formula	system	method	remark	core-level Al 2p3/2 binding-energy shift (relative to the substrate's own line) [eV]
(0001) face of alpha-phase Al2O3, fluorinated to 15.3 bridging F per nm²	surface Al atom (bonded to 2 F and 3 O, and to C of the adsorbate; 0.8 Å below the adsorbate-free surface's top heavy atom) beside reacted CH2 (turned into CH2F (with F from the slab, on Al)), coverage 0.73 per nm²	PBEsol ΔSCF on r2SCAN+rVV10 geometries	its lab check passed, but had no case like this; other products may be lower	-0.12